Calculated properties

Formula & Symmetry & Functional & Result \\
\hline
Te$_{2}$SeO$_{7}$ & Pmn2$_{1}$ & r2SCAN meta-GGA & net magnetization 0.00 μ_B/atom \\
Ba$_{3}$Au$_{2}$Al$_{2}$O$_{5}$ & I2$_{1}$3 & r2SCAN meta-GGA & modulus of elasticity in shear 36 GPa; Young's modulus E 93 GPa \\
CaSc$_{2}$O$_{4}$ & Pnma & r2SCAN meta-GGA & net magnetization 0.00 μ_B/atom \\
LaRuB$_{4}$ & Pbam & r2SCAN meta-GGA & bulk modulus B 204 GPa \\